Simulation summary

Within r2SCAN, Zr3GeO8 (I-42m) is found to have a Fröhlich polaron binding energy Ep (hole) of 255 meV and a Fröhlich binding energy for electrons of 206 meV.